Calculated properties

the study of a defect in DD-RSH-CAM (with r2SCAN's lattice and size correction) predicts that a Pt_Bi center in monoclinic Bi₄V₂O₁₁ [P2₁/c] has a defect acceptor ionization energy EA − EV from DD-RSH-CAM of 2.13 eV and a deepest defect level from the nearest band edge (DD-RSH-CAM) of 2.13 eV. the study of a defect in DD-RSH-CAM (with r2SCAN+rVV10's lattice and size correction) gives a Hᵢ center in orthorhombic KGe₃AsP₂ [Pmc2₁] a defect acceptor ionization energy EA − EV from DD-RSH-CAM of 1.53 eV, a deepest defect level from the nearest band edge (DD-RSH-CAM) of 0.25 eV, an EC − ED of interstitial hydrogen (DD-RSH-CAM) of 0.25 eV and a formation energy of interstitial H⁺ with the Fermi level at the valence band maximum (DD-RSH-CAM, H₂ gas reference) of 0.02 eV. the study of a defect in DD-RSH-CAM (with r2SCAN+rVV10's lattice and size correction) predicts that interstitial H in Cd4Te6O13Cl6 [P-1] has a defect acceptor ionization energy EA − EV from DD-RSH-CAM of 3.88 eV, a deepest defect level from the nearest band edge (DD-RSH-CAM) of 1.95 eV, an EC − ED of interstitial hydrogen (DD-RSH-CAM) of 1.95 eV and a formation energy of interstitial H⁺ with the Fermi level at the valence band maximum (DD-RSH-CAM, H₂ gas reference) of -2.56 eV. the study of a defect in DD-RSH-CAM (with r2SCAN's lattice and size correction) predicts that a Hᵢ center in gallium(III) arsenide (GaAs) has a defect acceptor ionization energy EA − EV from DD-RSH-CAM of 0.99 eV, a deepest defect level from the nearest band edge (DD-RSH-CAM) of 0.54 eV, an EC − ED of interstitial hydrogen (DD-RSH-CAM) of 0.54 eV and a formation energy of interstitial H⁺ with the Fermi level at the valence band maximum (DD-RSH-CAM, H₂ gas reference) of 1.38 eV. the study of a defect in DD-RSH-CAM (with r2SCAN's lattice and size correction) predicts that a Hᵢ center in tetragonal MgCdSi₂As₄ [I4̄] has a defect acceptor ionization energy EA − EV from DD-RSH-CAM of 1.18 eV, a deepest defect level from the nearest band edge (DD-RSH-CAM) of 0.76 eV, an EC − ED of interstitial hydrogen (DD-RSH-CAM) of 0.76 eV and a formation energy of interstitial H⁺ with the Fermi level at the valence band maximum (DD-RSH-CAM, H₂ gas reference) of 0.65 eV. the study of a defect in DD-RSH-CAM (with r2SCAN+rVV10's lattice and size correction) predicts that a Hᵢ center in monoclinic BiIn₂GaS₆ [P2₁/m] has a defect acceptor ionization energy EA − EV from DD-RSH-CAM of 2.21 eV, a deepest defect level from the nearest band edge (DD-RSH-CAM) of 0.81 eV, an EC − ED of interstitial hydrogen (DD-RSH-CAM) of 0.81 eV and a formation energy of interstitial H⁺ with the Fermi level at the valence band maximum (DD-RSH-CAM, H₂ gas reference) of -0.61 eV. the study of a defect in DD-RSH-CAM (with r2SCAN+rVV10's lattice and size correction) gives a Hᵢ center in β-thallium(I) tellurite a defect acceptor ionization energy EA − EV from DD-RSH-CAM of 3.09 eV, a deepest defect level from the nearest band edge (DD-RSH-CAM) of 0.55 eV, an EC − ED of interstitial hydrogen (DD-RSH-CAM) of 0.55 eV and a formation energy of interstitial H⁺ with the Fermi level at the valence band maximum (DD-RSH-CAM, H₂ gas reference) of -1.73 eV. the study of a defect in DD-RSH-CAM (with r2SCAN+rVV10's lattice and size correction) predicts that a Hᵢ center in orthorhombic CdSiAsP [I2₁2₁2₁] has a defect acceptor ionization energy EA − EV from DD-RSH-CAM of 1.32 eV, a deepest defect level from the nearest band edge (DD-RSH-CAM) of 0.55 eV, an EC − ED of interstitial hydrogen (DD-RSH-CAM) of 0.55 eV and a formation energy of interstitial H⁺ with the Fermi level at the valence band maximum (DD-RSH-CAM, H₂ gas reference) of 0.48 eV. the study of a defect in DD-RSH-CAM (with r2SCAN+rVV10's lattice and size correction) gives a Siᵢ center in inverse perovskite Sr₃GeO [Pnma] a defect acceptor ionization energy EA − EV from DD-RSH-CAM of 0.05 eV and a deepest defect level from the nearest band edge (DD-RSH-CAM) of 0.21 eV. the study of a defect in DD-RSH-CAM (with r2SCAN+rVV10's lattice and size correction) predicts that a Hᵢ center in orthorhombic cyclooctasulfur monoxide (S₈O) [Pca2₁] has a defect acceptor ionization energy EA − EV from DD-RSH-CAM of 2.88 eV, a deepest defect level from the nearest band edge (DD-RSH-CAM) of 2.22 eV, an EC − ED of interstitial hydrogen (DD-RSH-CAM) of 2.22 eV and a formation energy of interstitial H⁺ with the Fermi level at the valence band maximum (DD-RSH-CAM, H₂ gas reference) of -0.88 eV. the study of a defect in DD-RSH-CAM (with r2SCAN's lattice and size correction) gives a Ga_Sn center in rhombohedral barium hexafluorostannate (BaSnF₆) [R3̄] a defect acceptor ionization energy EA − EV from DD-RSH-CAM of 4.61 eV and a deepest defect level from the nearest band edge (DD-RSH-CAM) of 4.61 eV. the study of a defect in DD-RSH-CAM (with r2SCAN+rVV10's lattice and size correction) gives a Hᵢ center in orthorhombic BiAlS₃ [Ama2] a defect acceptor ionization energy EA − EV from DD-RSH-CAM of 1.98 eV, a deepest defect level from the nearest band edge (DD-RSH-CAM) of 1.04 eV, an EC − ED of interstitial hydrogen (DD-RSH-CAM) of 1.04 eV and a formation energy of interstitial H⁺ with the Fermi level at the valence band maximum (DD-RSH-CAM, H₂ gas reference) of -0.50 eV. the study of a defect in DD-RSH-CAM (in r2SCAN+rVV10's lattice) gives interstitial O in CdZn3Te4 [P-43m] a defect acceptor ionization energy EA − EV from DD-RSH-CAM of 1.35 eV and a deepest defect level from the nearest band edge (DD-RSH-CAM) of 1.14 eV. the study of a defect in DD-RSH-CAM (with r2SCAN's lattice and size correction) gives an Alᵢ center in monoclinic tetraboron carbide (B₄C) [Cm] a defect acceptor ionization energy EA − EV from DD-RSH-CAM of 2.71 eV. the study of a defect in DD-RSH-CAM (on r2SCAN+rVV10's structures) predicts that a Hᵢ center in β-tricalcium dinitride has a defect acceptor ionization energy EA − EV from DD-RSH-CAM of 2.02 eV, a deepest defect level from the nearest band edge (DD-RSH-CAM) of 0.03 eV and an EC − ED of interstitial hydrogen (DD-RSH-CAM) of 0.03 eV. the study of a defect in DD-RSH-CAM (with r2SCAN+rVV10's lattice and size correction) predicts that an Ag_Hg center in monoclinic Ag₂HgSnTe₃S [Cm] has a defect acceptor ionization energy EA − EV from DD-RSH-CAM of 0.08 eV and a deepest defect level from the nearest band edge (DD-RSH-CAM) of 0.08 eV.